{"formula": "alpha-SnSe", "sg": "Pnma", "case": "+4.5% shear strain between [010] and [100]", "xc": "r²SCAN+rVV10", "total energy per atom referenced to zero strain [meV atom⁻¹]": 2.925, "shearing stress (τ) [GPa]": 0.759}
{"formula": "rutile SnO2", "sg": "P42/mnm", "case": "+0.8% uniaxial strain along [110]", "xc": "LAK", "total energy per atom referenced to zero strain [meV atom⁻¹]": 0.757, "longitudinal stress in uniaxial tension (+) or compression (−) [GPa]": 2.847}
{"formula": "B2NP", "sg": "P-4m2", "case": "-1% biaxial strain in the (001) plane", "xc": "GGA-PBEsol", "total energy per atom referenced to zero strain [meV atom⁻¹]": 2.851, "average in-plane stress (σ_xx + σ_yy)/2 (tensile > 0) [GPa]": -5.185}
{"formula": "ordered In0.6Al0.4P0.2Sb0.8", "sg": "R3m", "case": "+1% biaxial strain in the (0001) plane", "xc": "optB88-vdW", "total energy per atom referenced to zero strain [meV atom⁻¹]": 1.907, "average in-plane stress (σ_xx + σ_yy)/2 (tensile > 0) [GPa]": 0.915}
{"formula": "InAl3Ga2N6", "sg": "Cm", "case": "+3% biaxial strain in the (001) plane, other dimensions held", "xc": "PET-OMAD-S+D3(BJ) (machine-learned potential)", "total energy per atom referenced to zero strain [meV atom⁻¹]": 27.30, "average in-plane stress (σ_xx + σ_yy)/2 (tensile > 0) [GPa]": 12.04}
{"formula": "Ti6Nb4CoPd", "sg": "I4/mmm", "case": "+1.5% biaxial strain in the (110) plane", "xc": "MACE-MPA-0 (machine-learned potential)", "total energy per atom referenced to zero strain [meV atom⁻¹]": 1.494, "average in-plane stress (σ_xx + σ_yy)/2 (tensile > 0) [GPa]": 0.993}
{"formula": "ordered Cs1.5Rb0.5CuP", "sg": "Pm", "case": "-3.6% biaxial strain in the (100) plane", "xc": "SevenNet-l3i5 (machine-learned potential)", "remark": "doubtful: it relaxed to a cell whose proportions differ from the given one's by over 8%", "total energy per atom referenced to zero strain [meV atom⁻¹]": 4.221, "average in-plane stress (σ_xx + σ_yy)/2 (tensile > 0) [GPa]": -0.479}
{"formula": "Tl2PdHgCl6", "sg": "C2/m", "case": "+1.5% shear strain between [001] and [010]", "xc": "r2SCAN meta-GGA", "total energy per atom referenced to zero strain [meV atom⁻¹]": 0.156, "shearing stress (τ) [GPa]": 0.115}
{"formula": "K2CdBr2Cl2", "sg": "C2/m", "case": "-2.25% biaxial strain in the (001) plane, other dimensions held", "xc": "GGA-PBEsol", "total energy per atom referenced to zero strain [meV atom⁻¹]": 3.991, "average in-plane stress (σ_xx + σ_yy)/2 (tensile > 0) [GPa]": -1.003}
{"formula": "CdSbP", "sg": "C2", "case": "+0.5% uniaxial strain along [100]", "xc": "DFT-LDA", "total energy per atom referenced to zero strain [meV atom⁻¹]": 0.111, "longitudinal stress in uniaxial tension (+) or compression (−) [GPa]": 0.280}
{"formula": "Rb2SeBr4", "sg": "I4/mmm", "case": "-1% biaxial strain in the (110) plane", "xc": "r2SCAN meta-GGA", "total energy per atom referenced to zero strain [meV atom⁻¹]": 0.480, "average in-plane stress (σ_xx + σ_yy)/2 (tensile > 0) [GPa]": -0.203}
{"formula": "CaCuTeF", "sg": "P4/nmm", "case": "+1.5% biaxial strain in the (001) plane, other dimensions held", "xc": "r2SCAN meta-GGA", "total energy per atom referenced to zero strain [meV atom⁻¹]": 3.901, "average in-plane stress (σ_xx + σ_yy)/2 (tensile > 0) [GPa]": 2.128}
{"formula": "wurtzite ZnS", "sg": "P63mc", "case": "+1.2% uniaxial strain along [11-20]", "xc": "Stillinger-Weber (force field)", "total energy per atom referenced to zero strain [meV atom⁻¹]": 0.513, "longitudinal stress in uniaxial tension (+) or compression (−) [GPa]": 0.663}
{"formula": "layered hexagonal MgMoN2", "case": "+1.6% uniaxial strain along [11-20], other dimensions held", "xc": "PET-OMat-S+D3(BJ) (machine-learned potential)", "total energy per atom referenced to zero strain [meV atom⁻¹]": 4.138, "longitudinal stress in uniaxial tension (+) or compression (−) [GPa]": 8.708}
{"formula": "LiHfIrGe", "sg": "F-43m", "case": "+4.5% shear strain between [001] and [110]", "xc": "BEEF-vdW", "total energy per atom referenced to zero strain [meV atom⁻¹]": 9.657, "shearing stress (τ) [GPa]": 4.461}
{"formula": "ScZrRuPt", "sg": "F-43m", "case": "+1% biaxial strain in the (001) plane", "xc": "PET-OMat-S (machine-learned potential)", "total energy per atom referenced to zero strain [meV atom⁻¹]": 0.340, "average in-plane stress (σ_xx + σ_yy)/2 (tensile > 0) [GPa]": 0.432}